TiCo8 in I4/mmm, #139, -2.4% uniaxial strain along [001], other dimensions held / PBEsol+DMFT / calculated band gap: 0.00 eV
YInI in P-3m1, #164 / r²SCAN+D3(BJ) / calculated band gap: 0.00 eV